{"compound": "trigonal rubidium lithium neptunium chloride RbLiNpCl6", "space_group": "#163", "method": "r2SCAN+U", "magnitude of the Np spin magnetic moment with spin-orbit coupling [μB]": 2.73, "net spin magnetisation including spin-orbit coupling [μB per formula unit]": 2.87}
{"compound": "orthorhombic Co-Rh-Ir compound CoRh2Ir", "space_group": "#47", "method": "r²SCAN", "magnitude of the Co spin magnetic moment with spin-orbit coupling [μB]": 2.08, "magnitude of the Rh spin magnetic moment with spin-orbit coupling [μB]": 0.24}
{"compound": "triclinic barium manganese tin bromide BaMnSn2Br8", "space_group": "#2", "method": "r2SCAN+U+rVV10", "magnitude of the Mn spin magnetic moment with spin-orbit coupling [μB]": 4.53}
{"compound": "monoclinic lead iron molybdenum oxide PbFeMo2O8", "space_group": "#12", "method": "r2SCAN+U", "magnitude of the Fe spin magnetic moment with spin-orbit coupling [μB]": 3.48, "net spin magnetisation including spin-orbit coupling [μB per formula unit]": 4.00}
{"compound": "K2SrNpCl8", "space_group": "P2/m", "method": "r2SCAN+rVV10", "magnitude of the Np spin magnetic moment with spin-orbit coupling [μB]": 2.77, "net spin magnetisation including spin-orbit coupling [μB per formula unit]": 2.87}
{"compound": "monoclinic Sr2CaSbO6", "space_group": "#14", "method": "r²SCAN", "magnitude of the O spin magnetic moment with spin-orbit coupling [μB]": 0.16, "net spin magnetisation including spin-orbit coupling [μB per formula unit]": 1.00}
{"compound": "rhombohedral calcium plutonium oxide CaPuO4", "space_group": "#166", "method": "r²SCAN", "magnitude of the Pu spin magnetic moment with spin-orbit coupling [μB]": 1.81, "net spin magnetisation including spin-orbit coupling [μB per formula unit]": 1.93}
{"compound": "Cm4Zr3TiO14", "space_group": "R-3m", "method": "r²SCAN", "abs(m_s) on Cm (SOC) [μB]": 6.17}